Calculated properties

At the r2SCAN meta-GGA level, a neutral Fe antisite on the Ge site (FeGe) (site 2 of 3) in Fe6MgGe6 (space group P6/mmm) (39-atom host supercell) shows a D(E) averaged from about 0.4 eV below to about 0.4 eV above EF of 0.453 states/eV per atom, a spin polarisation near the Fermi level of -19.78 %, a net spin magnetization integrated over the cell of 43.74 Bohr magnetons and a max. atomic spin moment ms of 3.171 Bohr magnetons.
According to DFT-LDA, Nb3C (space group Pmmn) has a D(E) averaged from about 0.4 eV below to about 0.4 eV above EF of 0.583 states/eV per atom.
According to GGA-PBEsol, Al5RhLa (space group P4/mmm) has a D(E) averaged from about 0.4 eV below to about 0.4 eV above EF of 0.299 states/eV per atom.
At the HISS level, Ag substituting for Mg (AgMg) (site 5 of 7) in AlZrMg14 (space group Amm2) (sublattice concentration 1/28) shows a D(E) averaged from about 0.4 eV below to about 0.4 eV above EF of 0.363 states/eV per atom.
At the r2SCAN meta-GGA level, Si substituting for Al (SiAl) (3-fold site) in Al3Rh (space group P6_3/mmc) (sublattice concentration 1/24) shows a D(E) averaged from about 0.4 eV below to about 0.4 eV above EF of 0.223 states/eV per atom.
At the HSE06 hybrid DFT level, IrCo2Fe13 (space group P4/mmm) shows a D(E) averaged from about 0.4 eV below to about 0.4 eV above EF of 0.404 states/eV per atom, a spin polarisation near the Fermi level of -46.64 %, a max. atomic spin moment ms of 3.159 Bohr magnetons and a mixing enthalpy with respect to P4/mmm Fe13Ir3 and P4/mmm Fe13Co3 of 2.291 meV/atom.
According to HSE06 hybrid DFT, Mg6Y4SiGe3 (space group P1) has a D(E) averaged from about 0.4 eV below to about 0.4 eV above EF of 0.405 states/eV per atom.
According to SOGGA, Ag substituting for Cu (AgCu) (site 1 of 3) in Cu3NiZr2Si4 (space group P-4m2) (sublattice concentration 1/12) has a D(E) averaged from about 0.4 eV below to about 0.4 eV above EF of 0.251 states/eV per atom.
According to r2SCAN meta-GGA, a neutral Al monovacancy (VAl) in Al4Au8Y (space group P-1) (26-atom host supercell) has a D(E) averaged from about 0.4 eV below to about 0.4 eV above EF of 0.354 states/eV per atom.
According to r2SCAN meta-GGA, Se substituting for Te (SeTe) (4-fold site) in Zr4BTe4 (space group C2/m) (sublattice concentration 1/12) has a D(E) averaged from about 0.4 eV below to about 0.4 eV above EF of 0.335 states/eV per atom.
According to r2SCAN-L, Sc substituting for Sr (ScSr) (site 2 of 3) in FeMn2Sr3O9 (space group P3m1) (sublattice concentration 1/9) has a D(E) averaged from about 0.4 eV below to about 0.4 eV above EF of 0.157 states/eV per atom, a spin polarisation near the Fermi level of 68.68 %, a net spin magnetization integrated over the cell of 13 Bohr magnetons and a max. atomic spin moment ms of 3.259 Bohr magnetons.
According to optPBE-vdW, Au substituting for Ag (AuAg) (6-fold site) in Ag5Se4 (space group I4/m) (sublattice concentration 1/15) has a D(E) averaged from about 0.4 eV below to about 0.4 eV above EF of 0.469 states/eV per atom.
At the HSE06 hybrid DFT level, AlGa2N2P (space group P3m1) shows a D(E) averaged from about 0.4 eV below to about 0.4 eV above EF of 0.040 states/eV per atom.
According to r2SCAN meta-GGA, Si substituting for In (SiIn) (site 2 of 4) in AlGaIn4Sb6 (space group C2) (sublattice concentration 1/12) has a D(E) averaged from about 0.4 eV below to about 0.4 eV above EF of 0.386 states/eV per atom.
According to DFT-LDA, Sb substituting for Mo (next to 3 S and 3 Se) in Mo2V2S5Se3 (space group P1) (1 in 4) has a D(E) averaged from about 0.4 eV below to about 0.4 eV above EF of 0.562 states/eV per atom.
According to r2SCAN meta-GGA, Li8Rh4AlGa3 (space group P-43m) has a D(E) averaged from about 0.4 eV below to about 0.4 eV above EF of 0.289 states/eV per atom and a mixing enthalpy with respect to F-43m Li2RhGa and F-43m Li2RhAl of -0.867 meV/atom.
At the HSEsol level, Pb substituting for Ag (PbAg) in Ag2Pd5 (space group C2/c) (25% Pb-doped) shows a D(E) averaged from about 0.4 eV below to about 0.4 eV above EF of 0.575 states/eV per atom.
At the HISS level, ZnCuY (space group P31m) shows a D(E) averaged from about 0.4 eV below to about 0.4 eV above EF of 0.549 states/eV per atom.
According to HSE06 hybrid DFT, a neutral Cu monovacancy (VCu) (site 6 of 6) in InCu8Mg3 (space group Cm) (36-atom host supercell) has a D(E) averaged from about 0.4 eV below to about 0.4 eV above EF of 0.312 states/eV per atom.
According to MS-B86bl, Ti8SiC3 (space group R-3m) has a D(E) averaged from about 0.4 eV below to about 0.4 eV above EF of 0.675 states/eV per atom.
According to r2SCAN+rVV10, a neutral Fe antisite on the Pd site (FePd) (next to 4 Fe, 3 Ni, 3 Pd and 2 Pt) in Ni5Pd3PtFe3 (space group Pm) (24-atom host supercell) has a D(E) averaged from about 0.4 eV below to about 0.4 eV above EF of 0.632 states/eV per atom, a spin polarisation near the Fermi level of -55.40 %, a net spin magnetization integrated over the cell of 32.75 Bohr magnetons and a max. atomic spin moment ms of 3.376 Bohr magnetons.
At the r2SCAN+SOC level, Ga4IrCa (space group Pmma) shows a D(E) averaged from about 0.4 eV below to about 0.4 eV above EF of 0.237 states/eV per atom.
At the r2SCAN+SOC level, CaBa11Si24 (space group R-3m) shows a D(E) averaged from about 0.4 eV below to about 0.4 eV above EF of 0.522 states/eV per atom.
At the HSE06 hybrid DFT level, Al substituting for Ge (AlGe) (site 2 of 3) in Ge3Sb2SeTe5 (space group P1) (sublattice concentration 1/9) shows a D(E) averaged from about 0.4 eV below to about 0.4 eV above EF of 0.230 states/eV per atom.